DFT results

Within rev-vdW-DF2, Zn(acac) adsorbed on Cu(111) (acac: acetylacetonate) is found to have a shortest bond from adsorbate Zn to surface Cu of 2.46 Å, a shortest bond from adsorbate O to surface Cu of 2.23 Å, a longest C-C bond length within the adsorbate of 1.51 Å, a longest Zn-O bond length within the adsorbate of 2.11 Å and a longest C-O bond length within the adsorbate of 1.29 Å.